When the reaction Si(CH3)2(N(CH3)2)(NH2)(g) + NH3(g) → Si(CH3)(N(CH3)2)(NH2)2(g) + CH4(g) is calculated with transition-state theory with Eckart tunneling on r2SCAN-D4//ωB97X-D3(BJ) (remark: the same calculation in ωB97M-V missed its lab check on rates), the log10 of the rate constant in cm³ molecule⁻¹ s⁻¹ (100 °C, high-pressure limit) is -40.2, the log10 of the rate constant in cm³ molecule⁻¹ s⁻¹ (200 °C, high-pressure limit) is -34.8, the log10 of the rate constant in cm³ molecule⁻¹ s⁻¹ (300 °C, high-pressure limit) is -31.2 and the log10 of the rate constant in cm³ molecule⁻¹ s⁻¹ (400 °C, high-pressure limit) is -28.6. We ran r2SCAN+rVV10 with HSE06 band edges on a C interstitial in ordered GeSe0.25S0.75 (space group P-1, No. 2) (atomically ordered alloy) (remark: a lower state may be missing; a charge may not be stable) and found that its highest stable charge is 2 e. We ran ωB97M-V/SMD//B3LYP-D4 on the first transition state in the aqueous oxidation of the Si-C bond of Si(OH)F2-CH2SiH3 (a cluster model of SiC or SiCO) by H2O2 with F⁻ (3 further explicit waters, etchant at 1 mol/L, its parts already together, multistep oxidation; at this point: Si-F forms) and found that its Si-C Wiberg bond order (bond to the leaving group) is 0.80, its intrinsic atomic orbital charge on the central Si is 1.91 e, its intrinsic atomic orbital charge on the leaving C is -1.14 e and its Si-F Wiberg bond order (forming bond) is 0.16. We ran finite-field PBEsol on those unreacted O-H bonds that were held in place (15 per cell) around the step O-H* + HfCl4 → O-HfCl3* + HCl on hydroxylated α-Al2O3(0001), with 15.3 bridging OH per nm² (1.4 nm² cell) (remark: not checked against measurements; each bond is taken as a local mode) and found that its summed infrared intensity of their stretches (before the step, field normal to the surface) is 89 km/mol.